First-principles data

According to DFT-PBEsol, TiSc2N2 (space group R-3m, No. 166) has a minimum optical phonon frequency ω_min at the Γ point (imaginary modes negative) of 158.0 cm-1, an e-ph resistivity at 300 K (I ∥ ab) of 18.71 micro-ohm cm, a phonon-induced electrical resistivity in the c direction at 300 K of 55.08 micro-ohm cm, a λep of 0.133 and a mean free path of electrons at 300 K of 15.75 nm.
Measurements on unstrained MgSe (zincblende, F-43m) find a band gap of 4.0 eV. At the DFT-r2SCAN level, zinc-blende MgSe (+1% biaxial strain parallel to (110)) shows a computed Eg^dir of 3.213 eV.